According to a search for other structures (LDA, from learned potentials' guesses), BaAgP3 (space group R-3m) has a height above the crystal of the lowest other structure that a search finds of -143 meV per atom. At the a search for other structures (r2SCAN, from learned potentials' guesses) level, Tl2LaAgTe3 (space group Cmcm) shows a height above the crystal of the lowest other structure that a search finds of -78 meV per atom. According to a search for other structures (r2SCAN+U, from learned potentials' guesses), Ti2B3O8 (space group C2) has a height above the crystal of the lowest other structure that a search finds of 30 meV per atom. At the a search for other structures (r2SCAN, from learned potentials' guesses) level, SrCuP3 (space group P212121) shows a height above the crystal of the lowest other structure that a search finds of 19 meV per atom.